Simulation summary

homogeneous gas reaction in which WOCl4 and GeH4 swap ligands to yield WH(O)Cl3 and GeH3Cl
functional: ωB97X-D3(BJ)
W-H distance (new bond in the first product): 1.69 Å
W-H Mayer bond order (new bond in the first product): 0.91
Hirshfeld charge on the W in the first product: 0.64 e
Ge-Cl distance (new bond in the second product): 2.15 Å
Ge-Cl Mayer bond order (new bond in the second product): 1.01
Hirshfeld charge on the Ge in the second product: 0.33 e

transition state of the gas-phase protolysis WH2Cp2 + CH3CH(CH3)OH → WH(CH3CH(CH3)O)Cp2 + H2, reaction path with spin multiplicity 1
functional: ωB97X-D3(BJ)
W-H distance (breaking bond): 2.38 Å
W-H Mayer bond order (breaking bond): 0.37
H-O distance (breaking bond): 1.27 Å
H-O Mayer bond order (breaking bond): 0.32
W-O distance (forming bond): 2.60 Å
W-O Mayer bond order (forming bond): 0.31

homogeneous gas reaction in which WH3Br2 and SiH4 swap ligands to yield WH4Br and SiH3Br
functional: ωB97X-D3(BJ)
W-H distance (new bond in the first product): 1.68 Å
W-H Mayer bond order (new bond in the first product): 0.95
Hirshfeld charge on the W in the first product: 0.39 e
Si-Br distance (new bond in the second product): 2.21 Å
Si-Br Mayer bond order (new bond in the second product): 1.13
Hirshfeld charge on the Si in the second product: 0.31 e

transition state of the gas-phase protolysis WH2Cp2 + HN(CH3)2 → WH(N(CH3)2)Cp2 + H2, reaction path with spin multiplicity 1
functional: ωB97X-D3(BJ)
W-H distance (breaking bond): 2.52 Å
W-H Mayer bond order (breaking bond): 0.59
H-N distance (breaking bond): 1.09 Å
H-N Mayer bond order (breaking bond): 0.72
W-N distance (forming bond): 2.25 Å
W-N Mayer bond order (forming bond): 0.43